an antiparallel bilayer of MoSi2N4 in AbBcBbA AcCbCcA stacking, sites lettered from the bottom, anions in capitals; rev-vdW-DF2 (remark: not checked against measurements; sensitive to the choice of valence shells); energy relative to AbBcBbA BaAcAaB stacking 73.01 meV per unit cell; interlayer gap Δz between the interfacial atomic planes 3.456 Å
antiparallel bilayer of WSi2N4 in AbBcBbA AcCbCcA stacking, sites labeled bottom to top, uppercase for anions and lowercase for cations; r²SCAN+rVV10 (remark: not checked against measurements); energy relative to AbBcBbA BaAcAaB stacking 81.57 meV per unit cell; interlayer gap Δz between the interfacial atomic planes 3.479 Å